Simulation summary

1. monoclinic HfO₂, complex of a Ba dopant on a Hf site and a Ta dopant on a Hf site (Ba_Hf–Ta_Hf), charge -2, spin 1/2, about C1 symmetry, nucleus: Ba with 7 O at 2.36 to 2.59 Å, part of the defect, 3.35 Å from the atom with the most spin: r2SCAN on HSE06 geometries (remark: the sign means little, as η is near 1) quadrupole coupling eQVzz/h of ¹³⁷Ba -88.5 MHz